Calculated properties

Calculations on the reaction LaCp3 → La(C5H5)2* + C5H5* (LaCp3 = tris(cyclopentadienyl)lanthanum) at a full inhibitor layer of butanethiol (bound by BuSH → C4H9S* + ½ H2; 5.6 per nm²) on bare TiN(100) (1.78 nm² cell) with r2SCAN+rVV10 (remark: not checked against measurements; a surface atom is drawn up, over an unknown barrier; its electronic state is in doubt; the inhibitors move aside, over an unknown barrier; the reference layer relaxed to a lower form; the top may be a constrained point on the way into the layer) yield a transition-state energy (relative to the separated reactants) of 8.17 eV and a shift of the transition-state energy by the inhibitor (inhibited less uninhibited surface, each at its best site) of 8.94 eV.

With r2SCAN+rVV10, we obtain for the reaction Si(OH)(OtBu)3 → Si(OH)(OtBu)2* + OtBu* (Si(OH)(OtBu)3 = tris(tert-butoxy)(hydroxy)silane) at a full inhibitor layer of aniline (bound by aniline → C6H6N* + ½ H2; 2.7 per nm²) on bare W(110) (1.48 nm² cell) (remark: not checked against measurements; from a constrained structure, not a true saddle) a transition-state energy (relative to the separated reactants) of 5.28 eV, an activation barrier (from the adsorbed state) of 6.41 eV and a shift of the transition-state energy by the inhibitor (inhibited less uninhibited surface, each at its best site) of 7.15 eV.

With rev-vdW-DF2//r2SCAN+rVV10, we obtain for the reaction [C6H6N]* + HfCp2Me2 → Me* + [C6H6N]Hf(C5H5)2Me (HfCp2Me2 = bis(cyclopentadienyl)dimethylhafnium) at a full inhibitor layer of aniline (bound by aniline → C6H6N* + ½ H2; 5.4 per nm²), less one molecule per cell, on bare Cu(111) (1.48 nm² cell) (remark: not checked against measurements; a surface atom is drawn up, over an unknown barrier; an inhibitor lifts off the surface, over an unknown barrier; from a constrained structure, not a true saddle) a transition-state energy (relative to the separated reactants) of 1.00 eV and an activation barrier (from the adsorbed state) of 1.51 eV.

With HSE06-D3(BJ)//r2SCAN+rVV10, we obtain for the reaction [C4H7O2]* + HfCl4 → Cl* + [C4H7O2]HfCl3* at a full inhibitor layer of butanoic acid (bound by nPrCOOH + OH* → C4H7O2* + H2O; 5.0 per nm²) on amorphous HfO2 with 6.7 OH/nm² (surface cell area 1.19 nm²) (remark: not checked against measurements; a higher saddle may lie on the way; an unconfirmed saddle; one patch of a glass that a learned potential made) a transition-state energy (relative to the separated reactants) of 0.20 eV and an activation barrier (from the adsorbed state) of 0.75 eV.

Calculations on the reaction [C6H5N]H* + NiCp2 → [C6H5N]Ni(C5H5)* + CpH (NiCp2 = bis(cyclopentadienyl)nickel) at a full inhibitor layer of aniline (bound by aniline → C6H6N* + ½ H2; 1.9 per nm²), less one molecule per cell, on bare Ru(0001) (1.57 nm² cell) with r2SCAN+rVV10 (remark: not checked against measurements; a higher saddle may lie on the way; a spectator ligand has slipped on or left its metal) yield a transition-state energy (relative to the separated reactants) of -0.74 eV and an activation barrier (from the adsorbed state) of 2.55 eV.

Calculations on the reaction O-H* + Ru(EtCp)(dmpd) → O-Ru(EtCp)* + Hdmpd (Ru(EtCp)(dmpd) = (2,4-dimethylpentadienyl)(ethylcyclopentadienyl)ruthenium) at a full inhibitor layer of acetic acid (bound by AcOH + OH* → C2H3O2* + H2O; 0.7 per nm²) on methylated amorphous SiO2 (a model of SiOCH), with 2.8 Si-CH3 and 1.4 OH per nm² (1.45 nm² cell) with ωB97M-V//r2SCAN+rVV10 (remark: not checked against measurements; one patch of a glass that a learned potential made; the slab may have a lower form; the top may be a constrained point on the way into the layer) yield a transition-state energy (relative to the separated reactants) of 0.77 eV and a shift of the transition-state energy by the inhibitor (inhibited less uninhibited surface, each at its best site) of 0.34 eV.